DFT results

## cubic strontium hafnate, (210) facet, terminated by HfO2 over SrO, from the bulk band edges
HSE results
VBM depth below vacuum: 6.13 eV

## NaBS2 in R-3c, P on S's site, site 18e at 0.88 0 0.25
HSE results
donor level (1+/0) above E_v: 0.56 eV
donor ionization energy (1+/0): 2.93 eV
acceptor ionization energy (0/1−): 1.04 eV
acceptor level (0/1−) below E_c: 2.45 eV

## α-Al2O3 in R-3c, Cl on O's site next to Mg on Al's site
PBE0 results
remark: Cl_O–Mg_Al(-2) has rearranged away from the named sites; the host may rearrange around Cl_O–Mg_Al(-2); at or just beyond a band edge in HSE06
transition level (0/2−) above E_v: 8.61 eV
transition level (0/2−) below E_c: 0.25 eV

## SrSi2B2O8 in Pnma, (101) surface, ending in half a plane of O over Sr
r²SCAN results
γ_surf: 0.95 J/m^2

## Ag2SnTeS2 in Imm2, #44, silver-on-tin antisite (Ag_Sn), in the growth that favours it most
r²SCAN+rVV10 with HSE06 band edges results
remark: further charges may be stable
defect formation energy of the +2 charge state for E_F at the valence band edge: 2.37 eV
defect formation energy of the +1 charge state for E_F at the valence band edge: 1.90 eV
defect formation energy of the -1 charge state for E_F at the valence band edge: 1.94 eV
defect formation energy of the -2 charge state for E_F at the valence band edge: 2.71 eV
defect formation energy of the -3 charge state for E_F at the valence band edge: 3.98 eV

## Sn5Te6 in R-3m, (10-11) surface, ending in Te over Te, Sn and Sn
r²SCAN+rVV10 results
work function φ: 4.69 eV

## rock-salt magnesium oxide, aluminum substituting for magnesium complexed with gallium substituting for magnesium (Al_Mg–Ga_Mg)
HSE results
metastable double donor level (2+/1+) above E_v: 5.54 eV
metastable double donor level (2+/1+) below E_c: 1.00 eV
metastable donor level (1+/0) above E_v: 5.05 eV
metastable donor ionization energy (1+/0): 1.49 eV

## lautite (CuAsS), (001) facet, terminated by S over As
r²SCAN results
S surface-atom displacement along the outward normal, referenced to the slab center: -0.18 angstrom

## Ba2CaTeO6 in Fm-3m, (110) surface, ending in 2 O over Ba2CaTeO2, from the bulk band edges
HSE results
conduction band minimum below the vacuum level: 1.54 eV

## scandium selenide (ScSe2) in C2/m, #12, (201) facet, terminated by Se over Se and Sc
r²SCAN results
mean in-plane tensile surface stress: 0.4 N/m

## diamond cubic silicon in Fd-3m, #227, antimony at a substitutional site complexed with selenium at a substitutional site (Sb_Si–Se_Si)
HSE results
spin magnetic moment in the +2 charge state: 1 μB
spin magnetic moment in the +1 charge state: 0 μB
spin magnetic moment in the 0 charge state: 1 μB

## zircon-type hafnium silicate, fluorine substituting for oxygen complexed with a vacancy on the hafnium sublattice (F_O–V_Hf)
HSE results
remark: the host may rearrange around F_O–v_Hf(+1)
binding energy ((F_O–V_Hf) (q = +1) formed from F_O (q = +1) + V_Hf (q = 0), energy released on pairing): 1.36 eV

## Chevrel-phase CuMo3S4 in P-1, #2, (100) facet, terminated by S over Cu
r²SCAN results
S surface-atom displacement along the outward normal, referenced to the slab center: 0.19 angstrom

## zirconium trisulfide (ZrS3) in P21/m, #11, phosphorus substituting for sulfur (P_S), site 2e at 0.03 0.25 0.83
DD-RSH-CAM results
triple donor level (3+/2+) above E_v: 0.53 eV
triple donor level (3+/2+) below E_c: 1.70 eV
double donor level (2+/1+) above E_v: 0.65 eV
double donor level (2+/1+) below E_c: 1.58 eV
donor level (1+/0) above E_v: 1.34 eV
donor ionization energy (1+/0): 0.90 eV

## hexagonal SrAgP in P6₃/mmc, Dy atom occupying an Ag lattice site
r²SCAN with HSE06 band edges results
remark: further charges may be stable; 4f levels left out
double donor level (2+/1+) above E_v: 0.88 eV
double donor level (2+/1+) below E_c: 0.01 eV
donor level (1+/0) above E_v: 0.89 eV
donor ionization energy (1+/0): 0.00 eV

## RbH2PO2 in Pnma, interstitial H, in equilibrium with the phases into which the crystal would decompose
r²SCAN with HSE06 band edges results
defect formation energy of the +1 charge state for E_F at the valence band edge: -2.56 eV
defect formation energy of the 0 charge state for E_F at the valence band edge: 2.35 eV
defect formation energy of the -1 charge state for E_F at the valence band edge: 6.07 eV

## NiSb3(PO4)6 in R3, #146, (0001) facet, terminated by Sb over 3 O and, on the other side, terminated by Ni over 3 O
r²SCAN+U results
surface energy averaged over both terminations: 1.14 J/m^2
height of occupied surface states above the valence-band maximum (VBM): 0.63 eV
mean surface stress (f_xx + f_yy)/2 (tension positive): -0.1 N/m

## hafnium vanadium selenide (HfVSe4) in C2/m, #12
r²SCAN+rVV10 results
E_exf: 20.8 meV Å⁻²
E_exfol/atom: 78 meV atom⁻¹
exfoliation energy from a more stable stacking: 21.4 meV Å⁻²
Fermi-level DOS of the isolated layer: 0.22 per eV per atom
work function W of the 2D sheet: 5.79 eV

## iron monoboride (FeB) in I41/amd, #141, (101) facet, terminated by Fe over B and Fe
r²SCAN results
work function φ: 4.29 eV
experiment: FeB (Pnma): work function = 3.6 eV

## dimagnesium carbide (Mg2C) in Fm-3m, #225, erbium substituting for magnesium (Er_Mg), in the growth that favours it most
r²SCAN with HSE06 band edges results
defect formation energy of the +1 charge state for E_F at the valence band edge: -0.14 eV
defect formation energy of the 0 charge state for E_F at the valence band edge: 1.25 eV

## half-Heusler TiRhSb in F-43m, (100) surface, ending in half a plane of Rh over TiSb, from the bulk band edges
HSE results
conduction band minimum below the vacuum level: 3.04 eV

## uranium aluminum silicide (U4Al7Si5) in I4/mmm, #139, (101) facet, terminated by half a plane of Al2Si2 over U2Al
r²SCAN results
γ_surf: 1.36 J/m^2

## Te2SO7 in Pmn21, #31, chlorine substituting for oxygen (Cl_O), site 2a at 0 0.71 0.33, in the growth that favours it most
r²SCAN+rVV10 with HSE06 band edges results
remark: The perfect crystal gains by a distortion that a defect or a carrier set off in another calculation, so it is probably unstable at 0 K, and these numbers are for the undistorted form
defect formation energy of the +1 charge state for E_F at the valence band edge: -0.90 eV
defect formation energy of the 0 charge state for E_F at the valence band edge: 2.55 eV
defect formation energy of the -1 charge state for E_F at the valence band edge: 4.66 eV

## ZnSnSbAs in R3m, (01-12) surface, ending in As over Sb
r²SCAN+rVV10 results
work function φ: 5.22 eV